DFT-LDA gives Au on the Pd site (Au_Pd) in PdSn4 (space group C2/m) (1/6 substitution) (remark: doubtful: it includes the strain energy of another functional's geometry) a substitution energy of 0.80 eV.
DFT (PBEsol) predicts that P on the Se site (P_Se) (site 1 of 2) in Zr6C2NSe3 (space group C2/m) (1/9 substitution) has a substitution energy of 0.22 eV.
PET-OMat-S (machine-learned potential) gives Ga on the Zn site (Ga_Zn) in YPdZn (space group P31m) (1/9 substitution) a substitution energy of -0.39 eV.
DFT (PBEsol) gives Au substituting for Nb in NbS (space group P-3m1) (1 in 18) a substitution energy of 3.09 eV.
optB88-vdW gives La on the Ba site (La_Ba) in BaAu2In (space group R-3m) (1/8 substitution) (remark: doubtful: it includes the strain energy of another functional's geometry) a substitution energy of 0.23 eV.
PET-OMat-S (machine-learned potential) gives Pb on the Sn site (Pb_Sn) in TiSnTaSe6 (space group P3m1) (1/4 substitution) (remark: doubtful: it includes the strain energy of another functional's geometry) a substitution energy of 1.09 eV.
DFT (r2SCAN) predicts that Sn substituting for Al (site 6 of 7) in Al7P5As2 (space group Cm) (1 in 21) (remark: doubtful) has a substitution energy of 2.28 eV.
DFT (r2SCAN) gives Cd substituting for In in InGa5Sb6 (space group P1) (1 in 4) (remark: doubtful) a substitution energy of 0.48 eV.